compound & space group & system & lab value & theory & remark & result \\
\hline
tetragonal Y$_2$RuAgC & P4/mmm & - & - & DFT (PBEsol) & - & minimum optical phonon frequency ω$_{min}$ at the Γ point (imaginary modes negative) 52.17 cm^-1 \\
NH4At & Imm2 & +2% biaxial strain in the (001) plane & - & N12 & - & minimum optical phonon frequency ω$_{min}$ at the Γ point (imaginary modes negative) 36.62 cm^-1; orientationally averaged electronic relative permittivity ε$_r$,∞ 2.980; direction-averaged n(0) 1.726 \\
tetragonal In$_3$GaAs$_4$ & P-4m2 & - & Ga0.25In0.75As (alloy, F-43m): thermal conductivity = 0.08 W/(cm K) (polycrystal, 300 K) & DFT (r2SCAN) & - & minimum optical phonon frequency ω$_{min}$ at the Γ point (imaginary modes negative) 49.00 cm^-1; Tr(κ$_L$)/3 at 300 K 17.15 W m-1 K-1; 300 K lattice thermal conductivity (LTC) transverse to the c axis 17.86 W m-1 K-1; lattice thermal conductivity in the c direction at 300 K 15.74 W m-1 K-1; mean κ$_{lat}$ of the monoisotopic crystal at T = 300 K 17.21 W m-1 K-1 \\
orthorhombic niobium & Fddd & under biaxial strain of +0.75% in the (010) plane & - & GFN1-xTB (tight binding) & doubtful: it relaxed to a cell whose proportions differ from the given one's by over 8% & minimum optical phonon frequency ω$_{min}$ at the Γ point (imaginary modes negative) 54.43 cm^-1 \\
tetragonal LaMg$_2$Zn$_2$ & I4/mmm & - & - & PET-MAD-S 1.6 (machine-learned potential) & - & minimum optical phonon frequency ω$_{min}$ at the Γ point (imaginary modes negative) 96.46 cm^-1 \\
tetragonal B$_2$NP & P-4m2 & pressure: 2 GPa & - & DFT (PBEsol) & - & minimum optical phonon frequency ω$_{min}$ at the Γ point (imaginary modes negative) 255.8 cm^-1; Tr(κ$_L$)/3 at 300 K 104.6 W m-1 K-1; 300 K lattice thermal conductivity (LTC) transverse to the c axis 114.4 W m-1 K-1; lattice thermal conductivity in the c direction at 300 K 85.01 W m-1 K-1; mean κ$_{lat}$ of the monoisotopic crystal at T = 300 K 111.0 W m-1 K-1 \\
Mg4BiAsN6 & Cm & on the lattice of Mg4BiSbN6 & - & DFT (r2SCAN) & - & minimum optical phonon frequency ω$_{min}$ at the Γ point (imaginary modes negative) 134.1 cm^-1; orientationally averaged electronic relative permittivity ε$_r$,∞ 5.649; direction-averaged n(0) 2.377 \\
hexagonal boron tribromide & P6$_3$/m & pressure: 1 GPa & - & rVV10 & - & minimum optical phonon frequency ω$_{min}$ at the Γ point (imaginary modes negative) 39.57 cm^-1 \\
hexagonal InGaAlAs$_3$ & P6$_3$mc & - & - & DFT (r2SCAN) & - & minimum optical phonon frequency ω$_{min}$ at the Γ point (imaginary modes negative) 32.50 cm^-1 \\
orthorhombic SrAlAuS$_3$ & Cmcm & - & - & DFT (r2SCAN) & - & minimum optical phonon frequency ω$_{min}$ at the Γ point (imaginary modes negative) -91.14 cm^-1 \\
rhombohedral PtTe & R-3m & +2.4% strain along [1-100], no Poisson relaxation & - & rev-vdW-DF2 & - & minimum optical phonon frequency ω$_{min}$ at the Γ point (imaginary modes negative) 82.80 cm^-1 \\
orthorhombic TiAuB & Cmcm & lattice fixed to that of TiCuB & - & DFT (PBEsol) & - & minimum optical phonon frequency ω$_{min}$ at the Γ point (imaginary modes negative) 166.8 cm^-1 \\
cubic Cr$_3$Ge & Pm-3n & under biaxial strain of -4.5% in the (111) plane & - & DFT (r2SCAN) & - & minimum optical phonon frequency ω$_{min}$ at the Γ point (imaginary modes negative) 171.9 cm^-1 \\
hexagonal indium oxide & P6$_3$/mmc & - & - & DFT (PBEsol) & - & minimum optical phonon frequency ω$_{min}$ at the Γ point (imaginary modes negative) 66.52 cm^-1 \\
monoclinic ScGaN$_2$ & P2/m & under biaxial strain of +1.2% in the (100) plane & - & DFT (PBEsol) & - & minimum optical phonon frequency ω$_{min}$ at the Γ point (imaginary modes negative) 58.62 cm^-1 \\
rhombohedral GeCl$_3$ & R-3 & - & - & rVV10 & - & minimum optical phonon frequency ω$_{min}$ at the Γ point (imaginary modes negative) 36.57 cm^-1 \\
tetragonal BeCu$_2$Cl$_4$ & I-42m & pressure: 8 GPa & - & HSE03 & - & minimum optical phonon frequency ω$_{min}$ at the Γ point (imaginary modes negative) 59.39 cm^-1 \\
monoclinic CaMn$_2$As$_2$ & P2$_1$/m & - & - & PET-OMat-S (machine-learned potential) & - & minimum optical phonon frequency ω$_{min}$ at the Γ point (imaginary modes negative) 78.39 cm^-1 \\
trigonal Cd$_2$Be$_2$SSe$_3$ & P3m1 & - & - & SevenNet-0 (machine-learned potential) & - & minimum optical phonon frequency ω$_{min}$ at the Γ point (imaginary modes negative) 28.86 cm^-1 \\
GaAl2As3 & P3m1 & +2.4% biaxial strain in the (11-20) plane & - & DFT (PBEsol) & - & minimum optical phonon frequency ω$_{min}$ at the Γ point (imaginary modes negative) 59.52 cm^-1; Tr(κ$_L$)/3 at 300 K 31.65 W m-1 K-1; 300 K lattice thermal conductivity (LTC) transverse to the c axis 35.62 W m-1 K-1; lattice thermal conductivity in the c direction at 300 K 23.71 W m-1 K-1; mean κ$_{lat}$ of the monoisotopic crystal at T = 300 K 31.95 W m-1 K-1 \\
monoclinic FeAuBi$_3$ & P2$_1$/m & - & - & DFT (r2SCAN) & - & minimum optical phonon frequency ω$_{min}$ at the Γ point (imaginary modes negative) 30.03 cm^-1 \\
cubic Hf$_2$RuZn & Fm-3m & - & - & DFT (PBEsol) & - & minimum optical phonon frequency ω$_{min}$ at the Γ point (imaginary modes negative) 99.03 cm^-1 \\
tetragonal TaPt$_2$Al & P4/mmm & - & - & HISS & - & minimum optical phonon frequency ω$_{min}$ at the Γ point (imaginary modes negative) 90.05 cm^-1 \\
trigonal FrRbAg$_2$Te$_2$ & P-3m1 & [11-20]–[1-100] shear strain: +2.25% & - & hybrid DFT (HSE06) & - & minimum optical phonon frequency ω$_{min}$ at the Γ point (imaginary modes negative) 32.49 cm^-1 \\
rock-salt cadmium sulfide & - & under biaxial strain of +1% in the (110) plane & - & rVV10 & - & minimum optical phonon frequency ω$_{min}$ at the Γ point (imaginary modes negative) 103.2 cm^-1 \\
triclinic Ag$_2$InAlTe$_2$Se$_2$ & P1 & - & - & DFT (PBEsol) & - & minimum optical phonon frequency ω$_{min}$ at the Γ point (imaginary modes negative) 28.72 cm^-1 \\
Rb4AuBr3 & Cmmm & on the lattice of Cs4AuBr3 & - & DFT (PBEsol) & - & minimum optical phonon frequency ω$_{min}$ at the Γ point (imaginary modes negative) 28.57 cm^-1 \\
monoclinic Na$_2$Hf$_2$O$_5$ & C2/m & +1.5% strain along [100], no Poisson relaxation & - & DFT (PBEsol) & - & minimum optical phonon frequency ω$_{min}$ at the Γ point (imaginary modes negative) 45.40 cm^-1; orientationally averaged electronic relative permittivity ε$_r$,∞ 3.063; direction-averaged n(0) 1.750 \\
orthorhombic Ir$_2$RhAl$_3$ & Cmmm & (001) in-plane biaxial strain of +2%, no out-of-plane cell relaxation & - & DFT (r2SCAN) & - & minimum optical phonon frequency ω$_{min}$ at the Γ point (imaginary modes negative) 103.6 cm^-1 \\
cubic Zn$_4$SiGeO$_8$ & F-43m & - & - & DFT (PBEsol) & - & minimum optical phonon frequency ω$_{min}$ at the Γ point (imaginary modes negative) 96.39 cm^-1; Tr(κ$_L$)/3 at 300 K 8.249 W m-1 K-1; mean κ$_{lat}$ of the monoisotopic crystal at T = 300 K 8.399 W m-1 K-1 \\
orthorhombic Ga$_2$In$_4$N$_3$As$_3$ & Pmm2 & - & - & hybrid DFT (HSE06) & - & minimum optical phonon frequency ω$_{min}$ at the Γ point (imaginary modes negative) 45.01 cm^-1 \\
monoclinic Na$_2$YInO$_4$ & P2/m & - & - & vdW-DF2 & - & minimum optical phonon frequency ω$_{min}$ at the Γ point (imaginary modes negative) 96.59 cm^-1 \\